Computed values

[r2SCAN+rVV10//rev-vdW-DF2] *SiCl3N(CH3)2 → *SiCl2N(CH3)2 + *Cl on CoSi2(111) (Si-terminated) (remark: the same calculation in rev-vdW-DF2 missed its lab check): transition-state energy relative to the adsorbed reactant = 0.81 eV, saddle-point energy with respect to the gaseous reactant = 0.15 eV
[r2SCAN meta-GGA] amorphous InGaZnO_x (In/Ga/Zn molar ratio 1/1/2), O atom (bonded to 1 In and 2 Ga; 2.40 Å from the defect) at an O vacancy (charge +2; the missing O was bonded to 1 Ga and 2 Zn; nearest metals Zn at 1.9 Å, Zn at 2.1 Å, Ga at 2.6 Å, Ga at 3.1 Å and Zn at 3.2 Å) (remark: such values missed their lab check; a learned potential made the glass): nuclear quadrupole coupling constant C_Q of ¹⁷O = -4.96 MHz, EFG tensor asymmetry = 0.85
[r2SCAN meta-GGA] H_i defect in amorphous Ga-Zn oxide, cation ratio Ga:Zn = 1:1, charge +1, as a hydroxyl whose O is bonded to Zn at 1.98 Å, Zn at 2.02 Å, Zn at 2.06 Å, with the next O 1.62 Å from H (remark: a learned potential made the glass; this method's wavenumbers just missed their lab check): harmonic O–H bond-stretching wavenumber = 2947 cm^-1, R_O-H = 1.002 Å, Bader charge of H = 0.61 e
[r2SCAN+rVV10] one Ru atom on free-standing monolayer 1H-WS2 with O in place of one S of the upper face (remark: this method missed its lab check): E_bind at the most favourable binding site, free-atom reference, positive when bound = 2.53 eV, transition-state energy relative to the isolated atom, for passage through the sheet = 1.30 eV, energy change on moving one Ru atom from the bulk to its most stable site = 4.14 eV, energy at the through-sheet saddle point with respect to bulk ruthenium = 7.97 eV, energy at the most stable site relative to an adatom on the pristine sheet = 0.00 eV, saddle-point energy for permeation through the sheet, relative to an adatom on the pristine sheet = 3.82 eV
[ωB97M-V//PBE0-D3(BJ)] gas-phase reaction SiH2Cl2 → SiHCl2 + H (remark: not checked against measurements): heat of reaction, ΔH, at 298 K = 385.5 kJ/mol
[r2SCAN meta-GGA] regular Hf atom (as a self-trapping site) near the interface of amorphous HfO2 on amorphous SiO2, 1.7 Å into the amorphous HfO2 from interface 1, at a site bonded to 6 O (remark: one site in one model; one charge is only metastable; the glass itself may hold the carrier; the same calculation in HSE06 missed its lab check): trap energy E_T − E_V for the -1/-2 transition, with respect to the a-HfO2 valence band = 4.70 eV
[r2SCAN on r2SCAN+rVV10 geometries] bare Ru(0001), O atom (in C4CrO4; bonded to C, and to Ru of the surface; O-C 1.21 Å, O-surface Ru 2.24 Å) of reacted Cr(CO)6 (split into C4CrO4 (on Ru) and 2 × CO (on Ru)), coverage 0.99 per nm² (remark: other products may be lower): atoms-in-molecules (AIM) charge on O in the ground state = -1.16 e, Bader charge on O in the core-hole state, including the charge of the hole = -0.77 e, increase in the adsorbate's Bader electron population with the core hole (an overestimate of the charge transfer) = 0.87
[transition-state theory on HSE06-D3(BJ)//r2SCAN+rVV10] clean m-HfO2(001), etch step CF4(g) → CF3 (on 1 Hf and 1 O) + F (on 2 Hf) (CF4 breaking its C-F bond), 1.06 nm² cell (remark: not checked against measurements; the surface is metastable, as it has a lower form): common logarithm of the reaction frequency per free site in s⁻¹ at 25 °C, gas supplied at 1 Torr = -26.0, common logarithm of the reaction frequency per free site in s⁻¹ at 250 °C, gas supplied at 1 Torr = -14.0, common logarithm of the reaction frequency per free site in s⁻¹ at 600 °C, gas supplied at 1 Torr = -7.4, log10 of the rate coefficient in s⁻¹ for crossing the activation barrier from the adsorbed state, 25 °C = -18.8, log10 of the rate coefficient in s⁻¹ for crossing the activation barrier from the adsorbed state, 250 °C = -5.6
[transition-state theory on r2SCAN+rVV10] OSG network (SiCOH) of composition Si30C10O55H30 with a third as many CH3 groups as silicon atoms, one NH3 molecule, at one cell's bottleneck, in a ring of 13 Si and 13 O atoms, centred 1.11 Å from the nearest atom of the undisturbed glass, closest contact H to H 2.08 Å (remark: not checked against measurements; the glass is a bond-switching model; may hold only below about 10^5 Pa; a lower path may be missing; the top is approximate, as no saddle converged; uncertain by an order of magnitude or more; a real film may be far more permeable): log10 of that cell's dilute-gas permeability in mol/(m s Pa) at 25 °C = -19.9
[PBEsol ΔSCF on r2SCAN+rVV10 geometries] bare NiAl(110) surface, Si atom (in Cl2HSi; bonded to H and 2 Cl, and to Ni of the surface) of reacted SiHCl3 (split into Cl2HSi (on Ni) and Cl (on Al and Ni)), coverage 1.08 per nm² (remark: not checked against measurements; other products may be lower): ΔE_B(Si 2p3/2) with Φ of the adsorbate-free surface added, referenced to the Si site bonded to H and 3 Cl in gaseous SiHCl3 = -3.58 eV
[HSE06 hybrid DFT] F-decorated O vacancy near the interface of amorphous Al2O3 on amorphous InGaZnO4, 5.1 Å into the amorphous Al2O3 from interface 1 (remark: one site in one model; a nearby site is lower; a lower state of another sort isn't counted; a lower structure may be missing; not checked against measurements): passivation energy with respect to molecular F2 for E_F at midgap of amorphous InGaZnO4 (exothermic < 0) = -4.05 eV, DFT reaction energy of HF passivation with 1/2 H2 by-product, E_F at mid-gap in amorphous InGaZnO4 (negative values exothermic) = -1.15 eV
[ωB97M-V//ωB97X-D3(BJ)] gas-phase dissociation Ta(NtBu)(OH)2⁻ → Ta(NtBu)(OH)⁻ + OH (remark: not checked against measurements): dissociation energy (T = 0 K) = 5.40 eV